{"compound": "hydroxylated hexagonal-phase La₂O₃ (0001) (OH coverage = 10.0 nm⁻²)", "system": "reaction OH* + aniline → NHPh* + H2O (surface group's replacement), 1.20 nm² simulation cell", "method": "r2SCAN+rVV10", "remark": "the saddle covers only part of the step; the saddle may be that of another motion", "H-O distance at the transition state (a bond that the reaction forms) [Å]": 0.96, "La-N distance at the transition state (a bond that the reaction forms) [Å]": 3.14, "N-H distance at the transition state (a bond that the reaction breaks) [Å]": 2.80, "La-O distance at the transition state (a bond that the reaction breaks, shorter of two) [Å]": 2.67, "La-O distance at the transition state (a bond that the reaction breaks, longer of two) [Å]": 2.77, "lower bound on the transition state's imaginary frequency [cm-1]": 154}